First-principles data

| compound | space group | method | result | experiment |
|---|---|---|---|---|
| C₁₂H₁₆F₄O₄ | P-1 | r2SCAN+rVV10 | elastic modulus c11 26.5 GPa; elastic modulus c12 4.8 GPa; elastic modulus c13 7.3 GPa; elastic modulus c22 29.8 GPa; elastic modulus c23 10.9 GPa; elastic modulus c33 28.1 GPa | - |
| MgGa₅Al | P4/mmm | DFT (r2SCAN) | elastic modulus c11 107 GPa; elastic modulus c12 29.2 GPa; elastic modulus c13 47.8 GPa; elastic modulus c33 86.1 GPa; elastic modulus c44 10.6 GPa; elastic modulus c66 21.5 GPa | - |
| Mg₂Al₂Te₂S₃ | P-3m1 | r2SCAN+rVV10 | elastic modulus c11 94.1 GPa; elastic modulus c12 30.7 GPa; elastic modulus c13 12.1 GPa; elastic modulus c33 51.1 GPa; elastic modulus c44 12.9 GPa; elastic modulus c14 2.6 GPa | - |
| Nb₇Mo | I4/mmm | DFT (r2SCAN) | elastic modulus c11 209 GPa; elastic modulus c12 200 GPa; elastic modulus c13 143 GPa; elastic modulus c33 264 GPa; elastic modulus c44 7.0 GPa; elastic modulus c66 59.5 GPa | - |
| Sc8CoNi2 | C2/m | DFT (r2SCAN) | elastic modulus c11 114 GPa; elastic modulus c12 49.6 GPa; elastic modulus c13 48.7 GPa; elastic modulus c22 128 GPa; elastic modulus c23 51.0 GPa; elastic modulus c33 119 GPa | - |
| zinc-blende InSb | - | r2SCAN+rVV10 | elastic modulus c11 65.4 GPa; elastic modulus c12 35.9 GPa; elastic modulus c44 29.7 GPa | C11 67.2 GPa (zincblende, 298 K), C12 36.7 GPa (single crystal, 298 K, adiabatic), C44 30.2 GPa (cubic, single crystal, 298 K) |
| HoOCl | P4/nmm | DFT (r2SCAN) | elastic modulus c11 182 GPa; elastic modulus c12 58.2 GPa; elastic modulus c13 64.1 GPa; elastic modulus c33 69.1 GPa; elastic modulus c44 33.9 GPa; elastic modulus c66 74.1 GPa | - |
| C₂₄H₃₄N₂O₂Si₂ | P-1 | r2SCAN+rVV10 | elastic modulus c11 16.4 GPa; elastic modulus c12 8.3 GPa; elastic modulus c13 8.8 GPa; elastic modulus c22 20.3 GPa; elastic modulus c23 9.1 GPa; elastic modulus c33 15.5 GPa | - |
| NiV₂Se₄S₂ | C2/m | r2SCAN+rVV10 | elastic modulus c46 -2.2 GPa | - |
| B19 VPt | - | DFT (r2SCAN) | elastic modulus c11 429 GPa; elastic modulus c12 81.1 GPa; elastic modulus c13 151 GPa; elastic modulus c22 483 GPa; elastic modulus c23 109 GPa; elastic modulus c33 413 GPa | - |
| Sc₄SbSe₂S | P2/m | DFT (r2SCAN) | elastic modulus c44 67.6 GPa; elastic modulus c55 65.1 GPa; elastic modulus c66 51.3 GPa; elastic modulus c15 -21.3 GPa; elastic modulus c25 22.0 GPa; elastic modulus c35 0.7 GPa | - |
| In₂SnGeTe₄ | P2/m | r2SCAN+rVV10 | elastic modulus c11 74.7 GPa; elastic modulus c12 33.1 GPa; elastic modulus c13 40.3 GPa; elastic modulus c22 75.0 GPa; elastic modulus c23 40.8 GPa; elastic modulus c33 67.8 GPa | - |